[LDA on r²SCAN+rVV10 geometries] unsupported 6-cation-layer ZrO₂ (001) slab cleaved from the antipolar Pbca phase, orientation indexed to a 10.1 × 5.3 × 5.1 Å cell, clean slab, 1 substitutional Ge at Zr sites in each 53 Å² lateral cell, dopants in cation layer 1 from the surface (remark: not checked against measurements): solution energy (taking up rutile GeO2 and giving off monoclinic ZrO2) = -0.023 eV per Ge, change on doping in the vacuum-level step (face near the dopants minus far face) = 0.28 eV
[one-shot HSE06 on r²SCAN+rVV10 orbitals and geometries] freestanding (101)-oriented tetragonal Hf₀.₅Zr₀.₅O₂ (P42/nmc) thin film with a thickness of 6 cation layers, indexed on a 3.6 × 3.6 × 5.2 Å cell, Hf and Zr in alternate planes, with 2 H2O taken up on each face, doped with 1 Ge for Hf per 45 Å² cell, dopants in the outermost cation layer at the face with the higher vacuum level before doping (remark: not checked against measurements): solution energy (taking up rutile GeO2 and giving off monoclinic HfO2) = -0.096 eV per Ge